Simulation summary

Task: estimate the LDA result for Sc2TeS (P4/mmm).
Answer: average DOS within approximately ±0.2 eV of the Fermi level 0.608 states/eV per atom, average band velocity magnitude at EF 5.964 10⁵ m/s, GH 41.79 GPa, modulus of elasticity (Hill average) 108.7 GPa, elastic stiffness constant C11 147.3 GPa and elastic stiffness constant C12 100.6 GPa

Q: What does PET-MAD-S 1.6 (machine-learned potential) give for TaW2Re4 (I4mm) (remark: without LO-TO splitting)?
A: The highest optical phonon frequency at Γ is 178 cm^-1.